Calculated properties

[DFT-PBEsol] ordered In0.5Ga0.5P0.5As0.5 in #160, neutral P vacancy defect (VP) (site 2 of 4), periodic cell with 48 atoms (remark: doubtful: the moment doesn't fit the electron count, so bands are partly filled on this k-mesh): net μ_spin per cell = 0.593 Bohr magnetons, largest atomic spin magnetic moment = 0.041 Bohr magnetons
[SevenNet-l3i5 (machine-learned potential)] nickel cobalt sulphide in #227, neutral S vacancy defect (VS), 28-atom simulation cell, with respect to the elemental phases: formation energy E_f = 1.82 eV
[PET-OMat-S (machine-learned potential)] HgCoS2 in #166: V/N = 19.0 Å³ per atom
[HSE12] Ni6In2SnSb in #3: D(E) averaged from about 0.4 eV below to about 0.4 eV above E_F = 0.343 states/eV per atom
[SOGGA] Zr6CN2(10-10) surface in #162, 4.9 Å slab: D(E) averaged from about 0.2 eV below to about 0.2 eV above E_F = 0.903 states/eV per atom
[DFT-HSE06] ordered AgTe0.5S0.5(1 0 0) surface in #36, 4.4 Å slab: theoretical minimum direct energy gap = 2.163 eV
[DFT-PBEsol] TiCo6P4 in #187, S dopant on a P site (SP) (6-fold site), 1 of 12 replaced: energy of substitution = 0.79 eV
[WC] MnCo2Ge in Fm-3m: D(E) averaged from about 0.4 eV below to about 0.4 eV above E_F = 0.401 states/eV per atom, degree of spin polarisation around E_F = 61.17 %, largest atomic spin magnetic moment = 2.915 Bohr magnetons [measured: ordered moment = 3.61 μB (for Mn, spin moment, neutron scattering)]
[DFT-PBEsol] Rb2CuTaSe4 in #2, Cd dopant on a Cu site (CdCu), 1 of 4 replaced (remark: doubtful: it relaxed to a cell whose proportions differ from the given one's by over 8%): energy of substitution = 1.30 eV
[DFT-PBEsol] Co4PtNi3 in Pmma, neutral Co vacancy (site 2 of 2), 32-atom cell: D(E) averaged from about 0.4 eV below to about 0.4 eV above E_F = 1.116 states/eV per atom, degree of spin polarisation around E_F = -65.31 %, net μ_spin per cell = 35.53 Bohr magnetons, largest atomic spin magnetic moment = 1.819 Bohr magnetons
[DFT (LDA)] MgCu2SiS4 in Pmn21, Pd substituting for Cu, 1 in 8: net μ_spin per cell = 0.971 Bohr magnetons, largest atomic spin magnetic moment = 0.367 Bohr magnetons
[DFT-PBEsol] BaLaCuS3(0 1 0) surface in #11, 8.1 Å slab: electron affinity χ = 2.71 eV
[DFT-HSE06] In2AsSb in P4/nmm, (100) surface, 8.5 Å film (remark: doubtful: it includes the strain energy of another functional's geometry): surface energy per unit area = 0.33 J m-2
[rev-vdW-DF2] Ru3CuAl2 in P-3m1, (10-10) surface, 10.9 Å film: D(E) averaged from about 0.2 eV below to about 0.2 eV above E_F = 0.835 states/eV per atom
[DFT-HSE06] Ga2Ti2O7 in #14: a = 5.208 Å, lattice parameter b = 9.877 Å, cell length c = 5.512 Å
[DFT (LDA)] Heusler FeCo2Ge in #225: D(E) averaged from about 0.4 eV below to about 0.4 eV above E_F = 1.263 states/eV per atom, largest atomic spin magnetic moment = 2.595 Bohr magnetons
[DFT-PBEsol] SrMgPd, (100) surface slab, approx. thickness 8 Å, Au instead of the outermost Pd: workfunction = 3.65 eV
[optB88-vdW] ReWCr10 in #2 (remark: doubtful: it includes the strain energy of another functional's geometry): E_form = 0.05 eV per atom
[OFR2] Sr3YPt8 in #8, neutral Pt vacancy defect (VPt) (site 4 of 4), 36-atom simulation cell, with respect to the elemental phases (remark: doubtful: it includes the strain energy of another functional's geometry): formation energy E_f = 2.17 eV
[HISS] tin monoarsenide(10-10) surface in #194, 6.9 Å slab (remark: doubtful: it includes the strain energy of another functional's geometry): surface energy per unit area = 0.51 J m-2
[DFT-PBEsol] Ga2Al4N3P3 in #156, In dopant on a Ga site (InGa) (4-fold site), 1 of 8 replaced: energy of substitution = 1.21 eV
[optB88-vdW] Sr4SbBr5 in C2/m, (010) surface, 9.2 Å film: electron affinity χ = 3.16 eV
[DFT-HSE06] ordered PbSe0.75Te0.25 in #44, In dopant on a Pb site (InPb) (site 2 of 3), 1 of 16 replaced: theoretical E_gap (HOMO-LUMO) = 0.000 eV
[DFT-HSE06] ordered Ga0.125Al0.875Sb in #8: theoretical largest energy gap near the Fermi level = 1.642 eV, theoretical E_gap (HOMO-LUMO) = 1.642 eV